## Sc2ZrFe2Ru4Sb3 (I4/mmm), double counting: fixed, bands: r2scan, kelvin: 600
r2SCAN+DMFT at 600 K with a fixed double counting, paramagnetic results
DMFT bandgap E<sub>g</sub> in the PM phase: 0.0 eV
largest long-lived local moment along one axis in paramagnetic DMFT: 0.73 Bohr magnetons
largest unscreened (instantaneous) local moment along one axis within DMFT: 1.72 Bohr magnetons